Formula	Space group	Method	Result
Ba<sub>3</sub>PtO<sub>4</sub>	I4/mmm	r2SCAN meta-GGA	computed widest gap near the Fermi level 2.145 eV; computed gap between filled and empty levels 2.145 eV
VIn<sub>15</sub>Se<sub>16</sub>	P3m1	r2SCAN0	computed widest gap near the Fermi level 2.010 eV; computed gap between filled and empty levels 2.010 eV; largest spin moment on one atom 2.086 μB
NaBi<sub>2</sub>TaO<sub>6</sub>	R3	HSE03	computed widest gap near the Fermi level 4.158 eV; computed gap between filled and empty levels 4.158 eV
In3Ga2P2As3	Cm	WC	computed widest gap near the Fermi level 0.212 eV; computed gap between filled and empty levels 0.212 eV